First-principles data

Calculations on S_Br (site 4 of 12) in NaLiNb2Br12 (space group No. 7) (1 in 24) with PBE+D3(BJ) yield a total magnetic moment per cell of 1 Bohr magnetons and a largest local spin magnetic moment μ_spin of 0.314 Bohr magnetons.
With DFT (PBE), we obtain for a thin (010)-oriented layer of Ba2AlAs (about 8 Å thick (on the ordered crystal's own axes)) a WF of 2.9 eV.
With HSE03, we obtain for the (001) surface of NaMgAs (space group No. 129) (21.6 Å film) a calculated lowest direct band-gap energy E_dir of 1.490 eV.
With DFT (PBEsol), we obtain for a thin (010)-oriented layer of HfZrO4 (about 7 Å thick ({100} on the underlying tetragonal axes), with S for the outermost O) a WF of 4.4 eV.
With TPSS, we obtain for Ni_Pt^{0} in Hf2PtNiGe2 (space group No. 115) (24-atom cell, from the pure elements) (remark: doubtful: it includes the strain energy of another functional's geometry) a formation enthalpy of 0.6 eV.
With DFT (PBEsol), we obtain for Ti_Ge^{0} in TiPtGe (space group No. 119) (under +0.8% of biaxial strain in the (001) plane (on the ordered crystal's own axes), 24-atom cell) an average outward breathing displacement of the defect's nearest neighbours of -0.075 Å and a maximum host-atom displacement Δr_max of 0.075 Å.
With PBE+D3(BJ), we obtain for a neutral Pt interstitial in Pt2S3Te (space group P3m1) (24-atom cell) a maximum host-atom displacement Δr_max of 0.409 Å.
With DFT (PBEsol), we obtain for PbSnSSe (space group No. 160) a K0 of 58 GPa.
Calculations on Ge_P (site 2 of 5) in InAl6P5As2 (space group No. 44) (20% Ge) with DFT (PBEsol) yield a cell parameter a of 3.922 Å, a b lattice parameter of 3.955 Å, a length of lattice vector c of 40.20 Å, a ⟨dNN⟩ (dopant site, 4-fold coordination) of 2.507 Å and a volume change per atom of 2.236 %.
With DFT (PBE), we obtain for Bi_Se in Cd3SeTe2 (space group No. 8) (1 in 5) a cell parameter a of 8.005 Å, a b lattice parameter of 13.77 Å, a length of lattice vector c of 4.627 Å, a ⟨dNN⟩ (dopant site, 4-fold coordination) of 2.872 Å and a volume change per atom of 1.723 %.
With LAK, we obtain for wolframite InNbO4 a calculated lowest direct band-gap energy E_dir of 3.989 eV.
Calculations on the (110) surface of Ba2S3 (space group No. 109) (4.3 Å film) with PBE+D3(BJ) yield a conduction band minimum below the vacuum level of 2.5 eV.
With DFT-LDA, we obtain for a 2D slab of In3GaSe3S (remark: doubtful) a conduction band minimum below the vacuum level of 4.6 eV.
With DFT (PBEsol), we obtain for Pt6NiIrSi8 (space group No. 8) a density of states within about 0.4 eV of the Fermi energy of 0.242 states/eV per atom and a mixing energy relative to Pt3NiSi4 and Pt3IrSi4 in the Cm structure of 0.150 meV/atom.
Calculations on the (010) surface of Mg3CdO4 (space group No. 12) (4.6 Å film) with DFT (PBEsol) (remark: doubtful: it includes the strain energy of another functional's geometry) yield a surface energy per unit area of 2.2 J/m2.
With HSE06@PBE, we obtain for a sheet of Ge4NF4Cl (space group Cm) (1 layer) (remark: doubtful) an ionization energy of 6.0 eV.
With RPBE, we obtain for a (001) film of Co (about 12 Å thick, with Cu for the outermost Co) a magnetic moment of 1.2 μB/atom.
With DFT (PBEsol), we obtain for CuNiCo4S8 (space group No. 216) a density of states within about 0.4 eV of the Fermi energy of 0.521 states/eV per atom and a mixing energy relative to CuCo2S4 and NiCo2S4 in the Fd-3m structure of 4.873 meV/atom.
Calculations on the (110) surface of B2 AlRu (space group No. 221) (4.2 Å film) with DFT (r2SCAN) yield a density of states within about 0.2 eV of the Fermi energy of 1.360 states/eV per atom.
Calculations on Zr3Te2S (space group No. 155) with DFT (PBE) (remark: doubtful: differences from other cells or methods may come from unequal k-meshes, smearings or other settings) yield a K0 of 104 GPa.
Calculations on the (010) surface of TiNb2N3 (space group No. 63) (15.3 Å film) with DFT (r2SCAN) yield a density of states within about 0.2 eV of the Fermi energy of 0.405 states/eV per atom.
With DFT (PBE), we obtain for a (010) film of PtNiGe2 (about 11 Å thick (on the ordered crystal's own axes), with Al for the outermost Ge) a WF of 4.3 eV.
With MACE-MPA-0 (machine-learned potential), we obtain for V_Ta^{0} in TiTaRu2 (space group No. 225) (32-atom cell, from the pure elements) a formation enthalpy of 1.6 eV.
Calculations on Ga_Cd in a sheet of CdBr2 (1 in 12) with DFT (r2SCAN) yield a cell parameter a of 4.006 Å, a vertical height h between the lowest and highest atoms of 3.127 Å, a ⟨dNN⟩ (dopant site, 6-fold coordination) of 2.774 Å and a per-atom area change ΔA/A0 of -0.274 %.
Calculations on WMoN2 (space group No. 58) with DFT-LDA yield a formation energy per atom of -0.7 eV per atom.
Calculations on O_Br in Al2Se2ClBr (space group No. 25) (under -1.2% of biaxial strain in the (001) plane (on the ordered crystal's own axes), 1 in 4) with PBE+D3(BJ) yield a cell parameter a of 3.487 Å, a b lattice parameter of 5.110 Å, a length of lattice vector c of 7.474 Å, a ⟨dNN⟩ (dopant site, 2-fold coordination) of 1.749 Å and a volume change per atom of -0.327 %.
With HSE06@PBE, we obtain for Ge_P in paraelectric CsH2PO4 (1 in 4) a calculated largest gap near EF of 4.951 eV, a calculated electronic gap between occupied and empty levels of 1.029 eV, a total magnetic moment per cell of 1 Bohr magnetons and a largest local spin magnetic moment μ_spin of 0.196 Bohr magnetons.
With DFT (PBE), we obtain for the (11-20) surface of K2ClBr (space group R-3m) (4.6 Å film) an ionization energy of 5.9 eV.
With DFT (PBEsol), we obtain for the (001) surface of NbWTi2O8 (space group No. 71) (6.8 Å film) a surface energy per unit area of 0.8 J/m2.
With DFT (PBE), we obtain for Cs2SrPbF6 (space group No. 225) a directionally averaged hole effective mass (harmonic mean) of 1.199 m_0, a polycrystalline shear modulus in the Voigt-Reuss-Hill approximation of 17.30 GPa, a Young's modulus (Voigt–Reuss–Hill average) of 45.17 GPa, a highest Γ-point phonon frequency of the simulation cell of 412.8 1/cm, a polycrystalline Poisson's ratio ν (Hill average) of 0.306 and a longitudinal wave velocity of the polycrystalline aggregate of 3.565 km s⁻¹.
Calculations on a thin (110)-oriented layer of PdAsSe (about 9 Å thick) with DFT (PBEsol) yield a cell parameter a of 6.078 Å, a b lattice parameter of 8.595 Å, a mean distance to the closest neighbouring atom of 2.422 Å and a vertical height h between the lowest and highest atoms of 8.429 Å.
With EAM (force field), we obtain for CoPdNi (space group No. 107) a K0 of 164 GPa.